Formula & Case & Method & Remark & log10[uptake rate on Ru(0001) / uptake rate on SiOCH] at 150 °C \\
\hline
clean Ru(0001) vs. methylated amorphous SiO2 as a proxy for SiOCH, with Si-CH3 and OH densities of 2.8 and 1.4 nm⁻² & initial uptake of tricarbonyl(2,3-dimethylbutadiene)ruthenium after the inhibitor trimethoxy(propyl)silane (100 Pa; a layer with a one-molecule gap in each cell wherever it stays), precursor partial pressure 10 Pa & transition-state theory on rev-vdW-DF2//r2SCAN+rVV10 (no better than guessing on published processes) & this method missed its lab check on sticking probabilities; first steps on ideal surfaces, not a film's selectivity; one patch of a glass that a learned potential made; the slab may have a lower form; this approach missed its lab check on selectivity; uptake on Ru(0001) is rough; uptake on SiOCH may be too low & 14.3 \\